Calculated properties

## Zr8C7O2 (P-3m1)
r2SCAN results
crystallographic density Dx: 6.45 g/cm3
cohesive energy: 7.58 eV per atom
Fermi-level density of states: 0.096 per eV per atom

## Li2Ni5H3 (I4/mmm)
r2SCAN results
bulk modulus: 88 GPa

## Sr3Cl2F4 (Amm2), (111) surface
r²SCAN+rVV10 results
E_surf: 0.52 J/m^2

## Hf9Zr12N22 (P-3m1)
r2SCAN results
heat of formation: -1.90 eV per atom

## Sr12BiTa7O32 (P1)
HSE06 results
heat of formation: -2.92 eV per atom

## CsZr8W60Bi8 (P4/mmm)
r²SCAN+rVV10 results
mean surface energy of the equilibrium morphology: 0.55 J/m^2
fractional area of the dominant set of symmetry-equivalent faces on the Wulff polyhedron: 87 %
ECS flatness: 11.93
equilibrium crystal shape (ECS) elongation: 1
ECS sphericity: 0.40

## Ca2SnTe3 (P-3m1)
HSE06+D3 results
average volume per atom: 30.6 Å³/atom

## LaCu2Al10 (Fmmm)
r2SCAN results
net spin moment: 0.00 μB per atom

## strontium monoxide (SrO) (Pm-3m)
r2SCAN results
bulk modulus: 102 GPa
measured: SrO (Fm-3m): bulk modulus 89.28 GPa (298 K, isothermal)

## Cu12Zn6Ge5TeSe24 (C2)
HSE06 results
average volume per atom: 22.5 Å³/atom

## LuYS3 (Pnma)
HSE06 results
calculated band gap Eg: 3.05 eV

## K3PtO4(111) slab (P4/mmm)
r2SCAN results
E_surf: 0.27 J/m^2

## Ba4In7AlTe16 (Pm)
r²SCAN+rVV10 results
net spin moment: 0.00 μB per atom

## GdAg7ZnSn3Te4Se8 (P1)
r²SCAN+rVV10 results
heat of formation: -0.39 eV per atom

## AlIrV2O8 (C2/m)
r²SCAN+U results
bulk modulus: 182 GPa

## Pt11Ge6(101) slab (C222)
r2SCAN results
E_surf: 1.13 J/m^2

## TaNb2N3 (P-6)
r2SCAN results
heat of formation: -1.35 eV per atom

## Mg3WN4 (Pm)
HSE06 results
calculated minimum direct band gap: 4.30 eV

## Sc2TiAl6 (I41/amd)
r2SCAN results
remark: the magnetic order is undecided
net spin moment: 0.00 μB per atom

## Be4PoSe3 (Pmm2)
r²SCAN+rVV10 results
bulk modulus: 72 GPa

## Na2BeSiSe4 (C2/c)
r²SCAN, averaged at 300 K, over all directions results
direction-averaged hole mass: 1.14 m₀

## Ag8ReSb7Te16 (R-3m)
LDA results
heat of formation: 0.00 eV per atom

## Hf3GaC2 (P63/mmc), He interstitial (He_i)
r2SCAN results
interstitial helium binding energy: -1.81 eV
effective volume of one added helium atom: 5.4 Å³
M_tot(host cell + one He atom) − M_tot(host cell): 0.00 μB

## ZnBeTe2 (I-42d)
r2SCAN results
crystallographic density Dx: 5.38 g/cm3
signed distance to the hull of all other phases (positive above): 7 meV/atom
cohesive energy: 2.96 eV per atom